Simulation summary

When TiTe3 (P4/mmm) is calculated with r2SCAN+SOC, the average DOS within approximately ±0.2 eV of the Fermi level is 0.617 states/eV per atom, the maximum atom-resolved spin moment is 1.670 μ_B and the maximum on-site orbital magnetic moment (absolute value) is 0.004 μ_B.
We ran HSE12s on NbPtSi2 (P4/nmm) and found that its mean atomic volume is 15 Å^3/atom.
When ordered AuBr0.5I0.5 (P-421m) is calculated with rVV10 (remark: without LO-TO splitting), the maximum zone-center phonon frequency (no LO-TO splitting) is 213 cm^-1.
We ran r²SCAN on Cd4MgS4Te (I-4m2) and found that its hole effective mass (harmonic mean over directions) is 0.584 m_0.
We ran rSCAN on MgPb3Sn2Se6 (P3m1) (remark: doubtful: it includes the strain energy of another functional's geometry) and found that its formation energy from the elements is -0.7 eV per atom.
We ran r²SCAN on BeInAlTeSe3 (P1) and found that its shear modulus (VRH average) is 24.96 GPa, its Hill Young's modulus E_H is 62.89 GPa, its max. Γ phonon freq. (computed cell) is 462.3 cm^-1, its alloy formation enthalpy from the I-4 parent compounds BeInAlSe4 and BeInAlTe4 is 12.66 meV per atom, its polycrystalline Poisson's ratio ν (Hill average) is 0.260 and its longitudinal sound velocity v_l (polycrystalline) is 4.044 km/s.
When Ag (Fm-3m) is measured, the plasma energy is 9.02 eV (Drude fit to optical data). When face-centered cubic Ag is calculated with SCAN, the average DOS within approximately ±0.2 eV of the Fermi level is 0.254 states/eV per atom, the mean carrier speed at the Fermi energy is 14.77 10⁵ m/s, the ħω_p (directional average) is 9.375 eV and the bulk resistivity × MFP, directional mean is 8.414 10⁻¹⁶ Ω m².
Measurements on Cr (Im-3m) find a bulk modulus of 160.1 GPa (293 K). We ran GGA-PBEsol on Cr (Im-3m) and found that its K_0 is 285 GPa.
When RbTaOIBr3 (P1) is calculated with rVV10, the K_0 is 18 GPa.
We ran HSE on Mg2PbSiPAs3 (P1) and found that its formation energy from the elements is -0.3 eV per atom.
We ran r²SCAN on TaRu3Ge2 (P4/mmm) (+1.6% uniaxial strain along [001], other dimensions held) (remark: without LO-TO splitting) and found that its maximum zone-center phonon frequency (no LO-TO splitting) is 244 cm^-1.
When MgIn2S4 (P-42m) is calculated with r²SCAN, the static relative permittivity is 8.
We ran r²SCAN on Cd5HgS6 (P31m) and found that its computed direct gap E_g,dir is 1.288 eV.
We ran WC on NbTiCN (P-6m2) (on the lattice of NbMoCN) and found that its average DOS within approximately ±0.2 eV of the Fermi level is 0.408 states/eV per atom.
When CoBiS (Pmn21) (+1.5% biaxial strain in the (010) plane) is calculated with r²SCAN, the mean atomic volume is 19 Å^3/atom.
We ran GGA-PBEsol on CsTlO2 (R-3m) (-1.5% biaxial strain in the (0001) plane) and found that its strain energy is 4.837 meV per atom and its half-trace of the in-plane stress tensor (compression negative) is -2.732 GPa.